CsRbSnBr6 in F-43m, (110)-oriented surface, 3.9 Å film / PBE / electron affinity χ 4.53 eV
CsRb3H4 in Pm-3m / PBE (remark: doubtful: it includes the strain energy of another functional's geometry) / energy relative to the composition-weighted average of RbH and CsH in their Fm-3m forms 8.640 meV atom⁻¹